First-principles data

Rb5AsS4Br2 [Amm2]; r2SCAN; calculated Kane energy of the transition across the least direct gap: 0.02 eV
AgCdInSe3 [Cm]; r²SCAN+rVV10; density: 5.67 g/cm³; energy above competing phases: 14 meV/atom; cohesive energy: 3.10 eV/atom